{"compound": "WMoSe4", "space_group": "No. 164", "method": "HSE06 + SOC", "σ/τ (undoped, 600 K) [×10¹⁸ per Ω m s]": 3.5e-05}
{"compound": "magnesium tin nitride", "space_group": "No. 122", "system": "N self-interstitial (N_i)", "method": "r²SCAN with HSE06 band edges", "classical nonradiative multiphonon (NMP) barrier for electron capture in charge state +2 [eV]": 0.17}
{"compound": "Pb3Te2Cl2", "space_group": "C2/m", "method": "r²SCAN+rVV10 shifted to the HSE06 gap", "direct-transition absorption coefficient α(589 nm) [per μm]": 4.2}
{"compound": "CrVMoO7", "space_group": "No. 2", "system": "at a temperature of 300 K", "method": "r²SCAN+U", "median MFP of heat-carrying phonons [nm]": 8.5, "median lifetime of heat-carrying phonons [ps]": 3.9}
{"compound": "BaMn2Sn2", "space_group": "No. 139", "method": "r²SCAN + SOC", "magnetocrystalline anisotropy K [MJ/m³]": 0.62, "E_MCA [meV per magnetic atom]": 0.26}
{"compound": "Mg2CoZn", "space_group": "Imm2", "method": "r²SCAN + SOC", "magnetocrystalline anisotropy K [MJ/m³]": 0.0007, "E_MCA [meV per magnetic atom]": 0.0003}
{"compound": "BaTiTeO6", "space_group": "No. 149", "method": "r²SCAN", "per-axis rms displacement of Ba atoms from equilibrium at 298 K [angstrom]": 0.098, "per-axis rms displacement of Ti atoms from equilibrium at 298 K [angstrom]": 0.082, "per-axis rms displacement of Te atoms from equilibrium at 298 K [angstrom]": 0.070, "per-axis rms displacement of O atoms from equilibrium at 298 K [angstrom]": 0.095}
{"compound": "CaSc2Au2", "space_group": "P4/mbm", "system": "197Au Mössbauer spectrum", "method": "r²SCAN", "quadrupolar splitting for Au [mm/s]": -2.01, "Vzz(Au) [×10²¹ V/m²]": -17.3, "EFG asymmetry parameter η at the Au site": 0.79}
{"compound": "Sc2ZrAu2", "space_group": "No. 127", "system": "Au-197 Moessbauer spectrometry", "method": "r²SCAN", "quadrupolar splitting for Au [mm/s]": 3.71, "Vzz(Au) [×10²¹ V/m²]": 34.8, "EFG asymmetry parameter η at the Au site": 0.18}
{"compound": "film of GeTe(11-20) (R3m) on BaAgP(10-12) (P6_3/mmc)", "method": "r²SCAN+rVV10 with HSE06 band edges", "remark": "this method missed its lab check", "band offset VBM(GeTe) − VBM(BaAgP) [eV]": 0.12, "band offset CBM(GeTe) − CBM(BaAgP) [eV]": -0.02}
{"compound": "Ba3Si2B6O16", "space_group": "No. 2", "system": "neutral Si vacancy (VSi), μ_Si at the Si-rich limit", "method": "r²SCAN", "remark": "ends as another defect, in which one B atom has moved into the empty site", "defect formation energy [eV]": 11.51}
{"compound": "Ni3FeTe4", "space_group": "No. 215", "method": "r²SCAN + SOC", "magnetocrystalline anisotropy K [MJ/m³]": 0.17, "E_MCA [meV per magnetic atom]": 0.19}
{"compound": "CoIrAl2", "space_group": "No. 123", "method": "r²SCAN", "magnitude of e²qQ/h at the Ir site [MHz]": 45.4, "max. NQR freq. (Ir) [MHz]": 22.7}
{"compound": "Hf4CoRu3", "space_group": "Pmmm", "method": "r²SCAN + SOC", "magnetocrystalline anisotropy K [MJ/m³]": 0.081, "E_MCA [meV per magnetic atom]": 0.067}
{"compound": "Sr2InTaO6", "space_group": "No. 14", "system": "Sr vacancy (VSr)", "method": "HSE06", "(2+/+) thermodynamic transition level above the valence band edge [eV]": 0.63}
{"compound": "Hf2CoPd", "space_group": "No. 12", "method": "r²SCAN + SOC", "magnetocrystalline anisotropy K [MJ/m³]": 0.22, "E_MCA [meV per magnetic atom]": 0.093}